First-principles data

pristine copper (111) surface, one impact of a neutral 35 eV Ar atom, normal incidence, aimed 0.1 Å from the topmost Cu atom, impact parameters 0.10 Å to top-layer Cu and 1.36 Å to Cu lying 2.1 Å below the top, slab temperature 0 K by r2SCAN molecular dynamics (remark: one trajectory, not a mean) => end-of-run kinetic energy of the non-escaping atoms at t = 535 fs 4.46 eV, potential energy change at the end of the simulation (535 fs) 6.70 eV, heat carried away to the surrounding material via damping during the entire 535 fs simulation 20.01 eV
initially bare Si(100), with buckled dimers (p(2×2)), after adding 10.2 Cl per nm², one impact of a neutral 35 eV Ar atom, incident along the normal, aimed at a point 0.1 Å from the middle of the widest gap between the top atoms, on a line that passes 0.29 Å from Cl 1.1 Å below the top and 0.60 Å from Si 3.0 Å below the top, slab at 0 K by r2SCAN molecular dynamics (remark: one trajectory, not a mean) => end-of-run kinetic energy of the non-escaping atoms at t = 371 fs 9.97 eV, potential energy change at the end of the simulation (371 fs) 15.39 eV, heat carried away to the surrounding material via damping during the entire 371 fs simulation 8.95 eV